Simulation summary

compound, space group, functional, remark, result
europium lutetium copper sulfide (EuLuCuS3), "Cmcm, no. 63", r2SCAN, the magnetic order is undecided, largest atomic moment 6.84 μB; magnetisation 0.66 T; lead of parallel spins over the best other order 0.0 meV per magnetic atom
Fe2OF4, "I-42m, no. 121", r²SCAN+U, -, largest atomic moment 3.75 μB; magnetisation 0.00 T; lead of parallel spins over the best other order -270 meV per magnetic atom
MgCo2Ni2Ga3 intermetallic, "P4/nmm, no. 129", r2SCAN, -, largest atomic moment 1.04 μB; magnetisation 0.00 T; size of the spin polarisation at Fermi level 0.0 %; lead of parallel spins over the best other order -44 meV per magnetic atom
NiCaSbH, "Pnma, no. 62", r2SCAN, the magnetic order is undecided, largest atomic moment 0.12 μB; magnetisation 0.03 T; size of the spin polarisation at Fermi level 54 %; lead of parallel spins over the best other order 3 meV per magnetic atom
cesium cobalt iron oxide (Cs2CoFeO6), "P2_1/m, no. 11", r²SCAN+U, the magnetic order is undecided, largest atomic moment 1.89 μB; magnetisation 0.31 T; lead of parallel spins over the best other order 0.0 meV per magnetic atom
Gd2Ir6Be11 intermetallic, "R-3m, no. 166", r2SCAN, -, largest atomic moment 7.00 μB; magnetisation 0.71 T; size of the spin polarisation at Fermi level 20 %; lead of parallel spins over the best other order 3 meV per magnetic atom
PaNiGa intermetallic, "P-62m, no. 189", r2SCAN, -, largest atomic moment 0.29 μB; magnetisation 0.11 T; size of the spin polarisation at Fermi level 61 %; lead of parallel spins over the best other order 5 meV per magnetic atom
L10-ordered IrMn, -, PBE, -, largest atomic moment 2.79 μB; magnetisation 0.00 T; size of the spin polarisation at Fermi level 0.0 %; lead of parallel spins over the best other order -377 meV per magnetic atom